Simulation summary

formula	space group	case	theory	remark	result
substitution of C3H4N2 for H2O in aqueous [Co(H2O)6]²⁺ to form [Co(C3H4N2)(H2O)5]²⁺	-	ligand, in any protonation state: imidazole	LC-ωPBE-D3(BJ)/SMD//B3LYP-D4 with no outer waters	the same calculation in ωB97M-V/SMD missed its lab check; the method's mean absolute error on like measurements is 8.8 log units	decadic logarithm of the complexation constant at 25 °C 4.9
tetragonal PbZr0.5Ti0.5O3(001) thin film (space group P4mm) with platinum (001) top and bottom electrodes shorted together	-	17 cation planes thick, ending in (Zr,Ti)O2, ordered alloy, fcc Pt strained to fit the film, abrupt single-domain model	PBEsol on r²SCAN+rVV10 geometries	not checked against measurements	Ez in the film (+z along the out-of-plane polarization) -1.2 MV/cm
wurtzite AlN	P63mc	Ti on Al's site	DFT-HSE06	-	nearest-neighbour distance dNN of Ti (neighbour: N), charge +1 1.91 Å; Ti off-site displacement, q = +1 0.04 Å; nearest-neighbour distance dNN of Ti (neighbour: N), charge 0 1.95 Å; Ti off-site displacement, q = 0 0.11 Å; nearest-neighbour distance dNN of Ti (neighbour: N), charge -1 2.06 Å; Ti off-site displacement, q = -1 0.24 Å
beta-Ga2O3	C2/m	interstitial C, net spin 0 μB at charge 0 and 1 μB at charge -1, in a metastable form at charge 0	DFT-HSE06	a lower electronic state was found; one vibration describes it poorly; such barriers missed their lab check, and real ones can be far lower	classical e⁻ capture barrier (CCD curve crossing, q_initial = 0) 1.92 eV
ZrO2 in the polar orthorhombic Pca2_1 structure with Al replacing 6.25% and Ga replacing 6.25% of the cations, charge-balanced by vacancies on 3.12% of the O sites	-	zero external stress, single Zr28Al2Ga2O62 SQS cell, concerted ferroelectric switching by O migration across the cation layers via Pbcm	HSE06 on r²SCAN+rVV10 geometries	the polar phase is strongly distorted; includes an atom's hop to another site	calculated energy gap (at the transition state) 5.12 eV
Hf0.5Zr0.5O2:Si (Pca2₁, Si on 6.25% of cation sites)	-	(001) epitaxial film, biaxial strain of -2%, alloy modelled by one Hf15Zr15Si2O64 SQS, spatially uniform switching where the spacer layers turn polar and the polar layers turn into spacers	HSE06 on r²SCAN+rVV10 geometries	-	calculated energy gap (at the transition state) 5.87 eV
splitting of chemisorbed AlHF2 into adsorbed AlHF and a fluorine adatom on Al-terminated Al3Ti(110)	-	-	harmonic transition-state theory on r²SCAN+rVV10//rev-vdW-DF2	the same calculation in rev-vdW-DF2 missed its lab check on barriers	log10 of the forward rate coefficient in s⁻¹ at 200 °C 5.7; log10 of the forward rate coefficient in s⁻¹ at 300 °C 7.0; log10 of the forward rate coefficient in s⁻¹ at 400 °C 8.0; log10 of the reverse rate coefficient in s⁻¹ per surface site at 300 °C, for unit coverages of the reacting species 11.1; log10 of the reaction probability per gas-surface collision at 300 °C 0.0
Al2Au	Fm-3m, cubic	Cl at the Au position	DFT-r2SCAN	not checked against measurements	defect formation energy relative to the lowest-energy Cl site at the Au-rich limit where a native defect becomes spontaneous 1.38 eV; defect formation energy relative to the lowest-energy Cl site at the Al-rich limit where a native defect becomes spontaneous 0.00 eV; relative formation energy of Cl (most stable site = 0) at chemical potentials midway between the two limits 0.00 eV
gas-phase reaction BiH2(nPr) → BiH3 + propene	-	-	ωB97M(2)//PBE0-D3(BJ)	not checked against measurements	molar enthalpy of reaction, Δ_rH_m, at 298 K 92.4 kJ mol⁻¹
wz-GaN with a cation-site Sc concentration of 8.33%	-	cell and ions relaxed to zero stress, single Ga44Sc4N48 SQS cell	DFT-HSE06	the same calculation in r2SCAN+rVV10 missed its lab check	ion-clamped dielectric constant perpendicular to c 5.17; εzz^∞ (z ∥ c) 5.31
NHN* dissociation to N2* + H* at the (110) surface of molybdenum	-	-	harmonic transition-state theory on r²SCAN+rVV10//rev-vdW-DF2	the same calculation in rev-vdW-DF2 missed its lab check on barriers	log10 of the forward rate coefficient in s⁻¹ at 200 °C 2.0; log10 of the forward rate coefficient in s⁻¹ at 300 °C 4.0; log10 of the forward rate coefficient in s⁻¹ at 400 °C 5.4; log10 of the reverse rate coefficient in s⁻¹ per surface site at 300 °C, for unit coverages of the reacting species -1.5
bare Ru(0001) substrate	-	ordered monolayer of the carboxylic acid C13H26O2 (R-COOH → RCOO* + ½ H2, R = dodecyl), 3.97 molecules/nm², 1 per cell	rev-vdW-DF2	this kind of calculation missed its lab check; such changes were mostly too negative	work function difference (coated minus uncoated) -1.70 eV
gas-phase reaction Hf(NHiPr)(NMe2)3 → Hf(NMe2)3 + NHiPr	-	-	a collision-limit estimate on ωB97M-V//PBE0-D3(BJ)	not checked against measurements	log10 of an upper bound on the high-pressure rate constant in s⁻¹ at 200 °C -26.9; log10 of an upper bound on the high-pressure rate constant in s⁻¹ at 300 °C -18.7; log10 of an upper bound on the high-pressure rate constant in s⁻¹ at 400 °C -12.9
a free-standing (011) film of 8 cation layers cut from polar orthorhombic (Pca21) Hf0.5Zr0.5O2	-	polar axis c, Hf and Zr in alternate planes, 1×2 cell, with 1 × (OH⁻ added on the positive face and H⁺ added on the negative face) per 75 Å² cell	r²SCAN+rVV10	not checked against measurements	ΔE_bulk of the parent phase relative to the m-phase (P21/c) 38.7 meV per cation
freestanding (-111)-oriented monoclinic HfO2 (P21/c) thin film with a thickness of 3 cation layers	-	in-plane lattice: relaxed, reference area: as cut, surfaces: bare	LDA on r²SCAN+rVV10 geometries	not checked against measurements	surface energy γ (mean of both faces) 1.30 J/m2; total energy relative to the bulk m-phase (P21/c) 589.1 meV per cation; magnitude of the vacuum-level offset between the two faces 0.00 eV
CH2C(CH2)NH2* on Cu(111)	-	-	RPBE//rev-vdW-DF2	the same calculation in rev-vdW-DF2 missed its lab check	formation energy referenced to gas-phase CH4, NH3 and H2 4.56 eV
greenockite (CdS)	-	Mo at the Cd position	r²SCAN+rVV10 with HSE06 band edges	less sure for a partly filled d or f shell	(2+/+) double donor level above the valence band 1.40 eV; (2+/+) double donor level below the conduction band 0.83 eV
NiH(tmeda)Cl adsorbed on Ni(111)	-	tmeda: tetramethylethylenediamine	rev-vdW-DF2	some starts fell apart, so it may be short-lived	d(Ni–Cl) in the adsorbate 2.55 Å; d(Ni–H) in the adsorbate 1.67 Å
Cr/GaS monolayer with one upper-face S monovacancy (one Cr atom, no substrate)	-	adsorbed from below	r²SCAN+rVV10	this method missed its lab check	out-of-plane position relative to the sheet center plane -3.74 Å
hexagonal wurtzite AlN containing boron on 8.33% of cation sites, arranged as whole columns along [0001]	-	unstressed, Al44B4N48 simulation cell, collective (uniform) polarization switching through a layered hexagonal intermediate structure	DFT (LDA)	not checked against measurements	ΔEsw (switching barrier) 286.2 meV per formula unit; total energy change on polarization reversal with the dopant configuration frozen 0.0 meV per formula unit
AlAs	-	interstitial Mg, N_defect = 1e20 cm^-3, charge state +2, free-carrier scattering omitted	PBEsol (partly with r²SCAN force constants) + T-matrix and Boltzmann transport	the same calculation in r2SCAN missed its lab check on dopants that give free carriers; the defect's scattering is probably a little low	average defect scattering rate of 0.5 THz phonons from the force-constant difference alone 0.0074 ns⁻¹; average defect scattering rate of 1 THz phonons from the force-constant difference alone 0.17 ns⁻¹; average defect scattering rate of 1.5 THz phonons from the force-constant difference alone 1.3 ns⁻¹; average defect scattering rate of 2 THz phonons from the force-constant difference alone 13 ns⁻¹; average defect scattering rate of 3 THz phonons from the force-constant difference alone 90 ns⁻¹; average defect scattering rate of 4 THz phonons from the force-constant difference alone 130 ns⁻¹
aqueous-phase H2SO4 attack cleaving the Ti–N linkage of the Ti(OH)3-NHTi(OH)3 cluster representing an oxidized titanium nitride surface	-	etchant conc. 1 M, its parts pre-associated, 3 added explicit waters, alternate to the lowest path located, metal takes up the entering group first	ωB97M-V/C-PCM//B3LYP-D4	this method missed its lab check; the metal has fewer neighbors than in many solids, so may react far more easily than its film; the metal may hold too few waters; ωB97M-V's barriers on metals are below measured ones; forms with a further bridge, which can be much lower, were left out	effective activation Gibbs energy at 25 °C (maximum rise above the lowest preceding minimum, reactants included) 66.9 kJ mol⁻¹
gas-phase EI fragmentation pathway COBr2 + e⁻ → COBr + Br⁺ + 2e⁻	-	-	r²SCAN-D4//ωB97X-D3(BJ)	not checked against measurements	Eth (thermochemical, 0 K) 14.32 eV
IrSi	Pnma	interstitial C, under 1 bar each of CH4 and H2, if no compound forms	r²SCAN+rVV10 on rescaled r²SCAN geometries	not checked against measurements	log10 of the equilibrium concentration of dissolved C in atoms per host atom at 100 °C -40.9; log10 of the equilibrium concentration of dissolved C in atoms per host atom at 400 °C -20.4; log10 of the equilibrium concentration of dissolved C in atoms per host atom at 800 °C -10.7